Crystal & Symmetry & Functional & Result \\
\hline
monoclinic lithium orthoniobate & P2/c, No. 13 & r2SCAN + spin-orbit coupling & valence-band spin splitting Δ$_v$ 0.00 meV; valence-band spin-splitting coefficient α 0.00 eV Å; CB spin splitting 0.00 meV; CB spin-splitting coefficient α 0.00 eV Å \\
triclinic RbAs$_2$S$_4$ & P$\bar{1}$, No. 2 & r2SCAN+rVV10 shifted to the HSE06 gap & calculated absorption edge offset above E$_g$ 0.31 eV; direct-transition absorption onset at α = 10 × 10⁴ cm⁻¹ 2.90 eV; direct-transition absorption coefficient α(589 nm) 0.00 per μm; photovoltaic efficiency limit of a 0.5 μm film from direct optical transitions 6.5 % \\
Ba4PNI2 & P2/m & r2SCAN+rVV10 shifted to the HSE06 gap & n$_∞$ 2.32; electronic part of the relative permittivity (ε$_{el}$) 5.38; real part of the complex refractive index at 589 nm 2.62; birefringence in the long-wavelength limit 0.029; optical anisotropy Δn (589 nm) 0.062; direct-transition absorption onset at α = 1 × 10⁴ cm⁻¹ 1.98 eV \\
cubic Sc$_6$Co$_7$Al$_{16}$ & Fm$\bar{3}$m, No. 225 & r2SCAN & ε$_2$^inter(0.5 eV) 50; ε$_2$^inter(0.75 eV) 69; ε$_2$^inter(1 eV) 34; ε$_2$^inter(1.25 eV) 29; ε$_2$^inter(1.5 eV) 18; ε$_2$^inter(2 eV) 17 \\
BaRhN & P42/mmc & r2SCAN & Rh–N nearest-neighbor distance 1.90 angstrom; Ba–N nearest-neighbor distance 2.86 angstrom \\
monoclinic Rh$_6$PtZn & C2/m, No. 12 & r2SCAN & average Bader volume of Rh 14.2 Å3; average Bader volume of Pt 15.7 Å3; average Bader volume of Zn 10.3 Å3 \\
Nd11Ni4In9 & Cmmm & r2SCAN & Nd–Ni nearest-neighbor distance 2.82 angstrom; Ni–In nearest-neighbor distance 2.98 angstrom; Nd–In nearest-neighbor distance 3.24 angstrom \\
monoclinic Ti$_2$V$_2$Ga & C2/m, No. 12 & r2SCAN & average Bader volume of Ti 12.5 Å3; average Bader volume of V 15.5 Å3; average Bader volume of Ga 20.9 Å3 \\